{"formula": "Sr3GeS", "sg": "P3m1, trigonal", "xc": "MACE-MPA-0 (machine-learned potential)", "mean atomic volume [Å^3/atom]": 36.6}
{"formula": "SnGe2Se3", "sg": "C2/m", "case": "+2.25% biaxial strain in the (010) plane", "xc": "PBE", "distance from Sn to its farthest first-shell neighbor [Å]": 3.219, "(010) out-of-plane strain [%]": -1.070}